Computed values

r²SCAN predicts that monoclinic MgGd2GeO6 (P21/c, monoclinic) has an atomic volume of 11.2 Å^3/atom.
r²SCAN+rVV10 predicts that RbTlNi3S4 (Cmmm) has an atomic volume of 20.9 Å^3/atom.